Computed values

When one additional N atom incorporated in an amorphous W36Si14N50 matrix (in one cell, at the highest saddle of the easiest endless path, with nearby atoms W 1.86, W 1.99, W 2.10, W 2.23 Å away) is calculated with DFT-r2SCAN (remark: a learned potential made the glass; no mode is imaginary here, as the unstable one also moves the host), the vibrational frequency of N in the fixed host (lowest of three modes) is 440 cm⁻¹, the vibrational frequency of N in the fixed host (middle of three modes) is 630 cm⁻¹ and the vibrational frequency of N in the fixed host (highest of three modes) is 841 cm⁻¹.